First-principles data

Within HSE06, UCuSb2 in P4/nmm, tetragonal is found to have a density of electronic states g(E) within roughly 0.2 eV on either side of the Fermi level of 0.387 states/eV per atom, a DOS spin polarization near E_F of 54.52 % and a maximum spin magnetic moment on a single atom of 2.247 μB.
GaSb in P2/m was studied in mBEEF, where its density of electronic states g(E) within roughly 0.2 eV on either side of the Fermi level equals 0.433 states/eV per atom and its mean Fermi speed equals 12.12 10⁵ m/s.
MgTiZn in P4/nmm, tetragonal was studied in PBEsol, where its density of electronic states g(E) within roughly 0.2 eV on either side of the Fermi level equals 0.686 states/eV per atom, its Voigt–Reuss–Hill shear modulus equals 42.86 GPa, its E_Hill equals 106.7 GPa, its elastic stiffness coefficient c11 equals 99.17 GPa, its elastic stiffness coefficient c12 equals 56.33 GPa and its elastic stiffness coefficient c13 equals 52.39 GPa.
WPdNi2Ge2 in P4mm, tetragonal (+1.12% shear strain between [110] and [001]) was studied in optPBE-vdW, where its density of electronic states g(E) within roughly 0.2 eV on either side of the Fermi level equals 0.765 states/eV per atom.
RbRuS2 in C2/c, monoclinic (at 1.5 GPa) was studied in PBEsol, where its density of electronic states g(E) within roughly 0.2 eV on either side of the Fermi level equals 0.596 states/eV per atom.
CoPtSi2 in Pmc21, orthorhombic was studied in TM, where its density of electronic states g(E) within roughly 0.2 eV on either side of the Fermi level equals 0.230 states/eV per atom.
Hf2VSe4Te2 in Cm, monoclinic was studied in r²SCAN+D3(BJ), where its density of electronic states g(E) within roughly 0.2 eV on either side of the Fermi level equals 0.285 states/eV per atom, its DOS spin polarization near E_F equals 53.80 % and its maximum spin magnetic moment on a single atom equals 1.708 μB.
Within PBEsol, ZrSc2Ti3Sn3 in Amm2, orthorhombic is found to have a density of electronic states g(E) within roughly 0.2 eV on either side of the Fermi level of 1.148 states/eV per atom, a Voigt–Reuss–Hill shear modulus of 45.57 GPa, an E_Hill of 118.8 GPa, a ν_H of 0.304, a polycrystalline longitudinal sound velocity of 5.141 km/s and a transverse acoustic velocity v_T in polycrystalline form of 2.728 km/s.
URhP2 in P4/nmm, tetragonal was studied in rMS-RPBEl, where its density of electronic states g(E) within roughly 0.2 eV on either side of the Fermi level equals 1.105 states/eV per atom.
IrCu2Al4 in Cmmm, orthorhombic (at 1.5 GPa) was studied in PBEsol, where its density of electronic states g(E) within roughly 0.2 eV on either side of the Fermi level equals 0.243 states/eV per atom.
Within LDA (VWN), ZrZnPbAl in Pmmm, orthorhombic (-0.8% biaxial strain in the (001) plane) is found to have a density of electronic states g(E) within roughly 0.2 eV on either side of the Fermi level of 0.452 states/eV per atom.
Within HSE12s, TaMo2Se2Te4 in P3m1, trigonal is found to have a density of electronic states g(E) within roughly 0.2 eV on either side of the Fermi level of 0.373 states/eV per atom.
Nb2Ir3Co3 in P-6m2, hexagonal (on the lattice of Mo2Ir3Co3) was studied in PBEsol, where its density of electronic states g(E) within roughly 0.2 eV on either side of the Fermi level equals 0.712 states/eV per atom, its DOS spin polarization near E_F equals 1.66 % and its maximum spin magnetic moment on a single atom equals 0.110 μB.
Within SCC-DFTB (tight binding), Ag in Im-3m (at 5 GPa) is found to have a density of electronic states g(E) within roughly 0.2 eV on either side of the Fermi level of 0.340 states/eV per atom and a mean Fermi speed of 11.66 10⁵ m/s.
Within SG4, Hf3CoNi2Si3 in P3m1, trigonal (remark: doubtful: the average over energy may be far from the value at the Fermi level itself, and can even change the other way) is found to have a density of electronic states g(E) within roughly 0.2 eV on either side of the Fermi level of 0.596 states/eV per atom.
AgCu2Al in P4/mmm was studied in LDA, where its density of electronic states g(E) within roughly 0.2 eV on either side of the Fermi level equals 0.283 states/eV per atom and its mean Fermi speed equals 10.77 10⁵ m/s.
Ca2Ni3CuSnSi in P3m1, trigonal was studied in r2SCAN, where its density of electronic states g(E) within roughly 0.2 eV on either side of the Fermi level equals 0.508 states/eV per atom, its Voigt–Reuss–Hill shear modulus equals 36.88 GPa, its E_Hill equals 94.62 GPa, its elastic stiffness coefficient c11 equals 186.1 GPa, its elastic stiffness coefficient c12 equals 74.39 GPa and its elastic stiffness coefficient c13 equals 21.94 GPa.
Within r2SCAN, Hf6CN2 in P-31m is found to have a density of electronic states g(E) within roughly 0.2 eV on either side of the Fermi level of 0.772 states/eV per atom.
orthorhombic SrCuO2 (-1.2% uniaxial strain along [001]) was studied in rMS-RPBEl, where its density of electronic states g(E) within roughly 0.2 eV on either side of the Fermi level equals 0.169 states/eV per atom.
Zr3MoCo2Cu2 in P4mm was studied in PBEsol+SOC, where its density of electronic states g(E) within roughly 0.2 eV on either side of the Fermi level equals 0.680 states/eV per atom.
Within PBEsol, ZrPt3Ge4 in Pm, monoclinic is found to have a density of electronic states g(E) within roughly 0.2 eV on either side of the Fermi level of 0.552 states/eV per atom.
Within PBEsol, SrCrF6 in Fm-3m, cubic is found to have a density of electronic states g(E) within roughly 0.2 eV on either side of the Fermi level of 0.971 states/eV per atom, a DOS spin polarization near E_F of 100 % and a maximum spin magnetic moment on a single atom of 1.684 μB.
Within r2SCAN, In3BP4 in Imm2, orthorhombic is found to have a density of electronic states g(E) within roughly 0.2 eV on either side of the Fermi level of 0.045 states/eV per atom.
Within LDA, Nb6FeBi2 in P-62m, hexagonal (-4.5% biaxial strain in the (11-20) plane) is found to have a density of electronic states g(E) within roughly 0.2 eV on either side of the Fermi level of 0.850 states/eV per atom.
Within rMS-RPBEl, hcp Ni (+1.5% shear strain between [0001] and [1-100]) is found to have a density of electronic states g(E) within roughly 0.2 eV on either side of the Fermi level of 1.202 states/eV per atom, a mean Fermi speed of 3.304 10⁵ m/s, a DOS spin polarization near E_F of -73.22 %, a maximum spin magnetic moment on a single atom of 0.714 μB, an E_strain of 0.541 meV/atom and a shearing stress of 1.093 GPa. In experiments on unstrained Ni (fcc, Fm-3m), the ordered moment is 0.6 μB (for Ni, 0 K, neutron diffraction).
Within HSE06, MoAs2 in C2/m, monoclinic (-1% biaxial strain in the (010) plane) is found to have a density of electronic states g(E) within roughly 0.2 eV on either side of the Fermi level of 0.208 states/eV per atom.
EuPtAl2 in R-3m, rhombohedral was studied in HSE06, where its density of electronic states g(E) within roughly 0.2 eV on either side of the Fermi level equals 0.393 states/eV per atom, its DOS spin polarization near E_F equals 46.45 %, its Voigt–Reuss–Hill shear modulus equals 38.75 GPa, its E_Hill equals 96.77 GPa, its maximum spin magnetic moment on a single atom equals 7.126 μB and its ΔE relative to Cmcm equals 65.49 meV/atom.
hexagonal MoP was studied in MS1, where its density of electronic states g(E) within roughly 0.2 eV on either side of the Fermi level equals 0.371 states/eV per atom and its mean Fermi speed equals 6.443 10⁵ m/s.
Within HSE06, MgTaRu2 in Fm-3m, cubic is found to have a density of electronic states g(E) within roughly 0.2 eV on either side of the Fermi level of 0.515 states/eV per atom and a mean Fermi speed of 5.653 10⁵ m/s.
Within LDA, ZrPt2Si2 in I4/mmm, tetragonal is found to have a density of electronic states g(E) within roughly 0.2 eV on either side of the Fermi level of 0.655 states/eV per atom.
GdAu2Ge2 in I4/mmm, tetragonal was studied in PBEsol, where its density of electronic states g(E) within roughly 0.2 eV on either side of the Fermi level equals 0.468 states/eV per atom, its DOS spin polarization near E_F equals -45.12 % and its maximum spin magnetic moment on a single atom equals 6.725 μB.
YbNiAs in P-62m (at 6 GPa) was studied in r²SCAN-L, where its density of electronic states g(E) within roughly 0.2 eV on either side of the Fermi level equals 0.550 states/eV per atom.